Simulation summary

4H-SiC, C-P pair (C_i–P_C), 4H polytype, -1 charge state, C1 symmetry by RPBE at r²SCAN's lattice => carbon–carbon bond distance in the defect centre 1.463 Å
monoclinic HfO2 (space group P21/c, #14), C-C pair (C_O–C_O), q = +1, 3-coordinate O site, point group C1 by HSE06 at r²SCAN's lattice => carbon–carbon bond distance in the defect centre 1.296 Å